- IrSi [Pnma], migration of the Cd interstitial, c > a > b: r2SCAN (remark: not checked against measurements) activation energy for migration in the [010] direction 1.69 eV, barrier to long-range 3D migration 2.08 eV, highest saddle-point energy along the Cd diffusion path relative to bulk Cd 5.20 eV
- surface decomposition Mo(CO)* → Mo* + CO* on β-phase Mo₂N(001) terminated by both Mo and N: harmonic transition-state theory on RPBE//rev-vdW-DF2 (remark: an earlier saddle may be higher) decadic logarithm of the forward rate coefficient in s⁻¹ at 200 °C 11.2, decadic logarithm of the forward rate coefficient in s⁻¹ at 300 °C 11.6, decadic logarithm of the forward rate coefficient in s⁻¹ at 400 °C 11.9, log10 of the reverse rate coefficient in s⁻¹ per surface site at 300 °C, for unit coverages of the reacting species 12.5
- zincblende GaAs [F4̄3m], Ir substituting for Ga (Ir_Ga), charge +1, spin 1/2, about C3v symmetry, nucleus: Ga with 4 As at 2.45 to 2.46 Å, 7.97 Å from the atom with the most spin, mean of 3 alike: PBEsol on HSE06 geometries (remark: sensitive to the k-mesh; rough, as it's sensitive to the k-mesh; the isotropic part lacks core polarization) isotropic hf interaction constant a of ⁶⁹Ga 31.7 MHz, anisotropic part (A∥ − a_iso)/2 of the ⁶⁹Ga hyperfine interaction 1.34 MHz
- tetragonal SrTiO3 [I4/mcm], Mo on Ti's site, net spin 0 μB at charge +2 and 1 μB at charge +1: DD-r²SCAN (remark: depends on the cell's size; may include a distortion of the host itself; such values missed their lab check) vertical luminescence energy for conduction-band electron capture, initial defect charge +2 0.14 eV, vertical optical ionization energy, electron to the conduction band, initial charge state +1 2.07 eV, vertical emission energy for radiative capture of a hole by the defect in charge state +1 1.68 eV, vertical photoionization energy for hole emission from charge state +2 3.61 eV
- amorphous oxide with a metal composition of In:Ga:Zn = 5:1:3, O atom (bonded to 2 In and 2 Zn; 3.54 Å from the defect) at an O vacancy holding two H (charge +2; as one H on metal and a hydroxyl; the missing O was bonded to 2 In, 1 Ga and 1 Zn; nearest metals In at 2.2 Å, Zn at 2.2 Å, In at 2.3 Å, Ga at 2.3 Å and In at 3.4 Å): r2SCAN (remark: such values missed their lab check; a learned potential made the glass) oxygen-17 quadrupolar coupling C_Q -2.62 MHz, asymmetry parameter η of the electric field gradient tensor 0.61
- Hf–I bond cleavage HfI* → Hf* + I* on the Hf/N-terminated (100) face of HfN: RPBE//rev-vdW-DF2 activation energy from the adsorbed reactant 0.48 eV
- Pt on Si's site with added H near the interface of SiO2 on Si0.75Ge0.25(001) strained to Si, located in Si₀.₇₅Ge₀.₂₅, interface 1 at a distance of 3.4 Å: HISS (remark: one site in one model; not checked against measurements) H binding energy E_b (free-atom reference, positive if bound, E_F at the Si₀.₇₅Ge₀.₂₅ CBM) 2.68 eV
- AlH(CH₃)₂* dissociation to AlH(CH₃)* + CH₃* on Sc-precovered Al₃Sc(111) (Al/Sc termination, 10.3 Sc adatoms nm⁻²), periodic surface cell of 1.16 square nanometres: RPBE//rev-vdW-DF2 (remark: the program warned about an electronic state; further bonds break past the saddle) E_a,app (from the gas-phase reactant) -1.58 eV
- hexagonal GaN, B substituting for Ga neighboring Mn substituting for Ga (B_Ga–Mn_Ga), charge +2, Cs symmetry, local vibrational mode: the 2nd highest of 8 found about its light atoms: HSE06 at r²SCAN's lattice ω_harm 935 cm^-1
- initially bare Au(100), after adsorbing 23.8 H per nm², 1.34 nm² cell: rev-vdW-DF2//r²SCAN+rVV10 (remark: a rebuilt layer, which a real surface needn't reach; r2SCAN+rVV10 missed its lab check on level shifts) WF 5.09 eV, work function shift with respect to the unmodified surface -0.22 eV
- substitutional Si on an Al site near the amorphous Al₂O₃/amorphous SiO₂ interface, 4.9 Å deep in the a-Al₂O₃ layer measured from interface 2, bonded to 5 O: HISS (remark: one site in one model; includes a wider rearrangement of the stack; involves a charge at which the stack's own anions bond to each other; the same calculation in HSE06 missed its lab check) effective U for charge state +2 -0.62 eV
- SiO₂(101) (α-cristobalite, 4.9 single silanols/nm²), band of the bend of OH bonded to Si (mixed with the Si-O stretch of OH bonded to Si; the 2nd highest in wavenumber of 3 such; one mode per cell) at the reacting site before the step Zr-O-H* + HfCl4 → Zr-O-HfCl3* + HCl (earlier: ZrCl4 binds at O-H and loses Cl as HCl, then H2O replaces the grafted group's Cl with OH, releasing HCl (three times)), slab model with a cell area of 1.6 nm²: r²SCAN+rVV10 (remark: such values missed their lab check in r2SCAN+rVV10) harmonic vibrational wavenumber ν̃ 989 cm^-1
- the gas-phase protolysis RuO(OH)F3 + H2O → RuO(OH)2F2 + HF: PBE0-D3(BJ)//ωB97X-D3(BJ) (remark: the same calculation in ωB97M-V missed its lab check on activation energies) enthalpy barrier at 298 K with respect to the free reactants on the singlet potential energy surface 5.8 kJ mol⁻¹
- a-InZnO (In:Zn = 5:1), O atom (neighbours In at 2.08 Å (which has 6 O), In at 2.17 Å (6 O), In at 2.28 Å (5 O), In at 2.29 Å (6 O)), melt-quench model no. 7, without defects: r²SCAN ΔSCF (remark: not checked against measurements; a learned potential made the glass) O 1s core-level shift (CLS) from the mean O binding energy in the pristine film 0.12 eV
- BaF₂ (111), reaction Ba* + F* + HCOOH(g) → Ba(HCOO)* + HF(g) at a top Ba atom (originally bonded to 7 F), in-plane supercell area: 1.48 nm2: RPBE//r²SCAN+rVV10 (remark: not checked against measurements) ligand-uptake reaction energy 0.51 eV
- gas-phase proton-transfer reaction In(CH₃)F₂ + HF → InF₃ + CH₄: ωB97M-V//ωB97X-D3(BJ) Eckart transmission coefficient for the highest-energy transition state at 100 °C 2.9, Eckart transmission coefficient for the highest-energy transition state at 200 °C 1.9, Eckart transmission coefficient for the highest-energy transition state at 300 °C 1.5, Eckart transmission coefficient for the highest-energy transition state at 400 °C 1.4